Calculated properties

RPBE on r2SCAN+rVV10 geometries run on a shorted capacitor of wurtzite Al0.86B0.14N (0001) between Si-ended CoSi2(111) electrodes, 8 cation planes thick, ordered alloy with zigzag chains of the rarer cation, fluorite-type CoSi2 strained to fit the film, abrupt single-domain model (remark: not checked against measurements; the electrode is strained by up to 7.1%; an electrode reconstructed) finished: out-of-plane electric field in the film (negative when opposite to the polarization) = 1.6 MV/cm